Crystal & Symmetry & Case & Functional & Result \\
\hline
AlLaBaO₄ & I4mm & neutral missing O atom (site 1 of 3), supercell of 35 atoms & DFT (PBEsol) & greatest distance moved by any host atom 0.062 angstrom \\
TiHfS₄ & P3̄m1 & neutral Ti-on-Hf antisite defect, supercell of 24 atoms & PBE0 & calculated widest band gap in the vicinity of the Fermi level 1.501 eV; calculated E_LUMO − E_HOMO 1.501 eV \\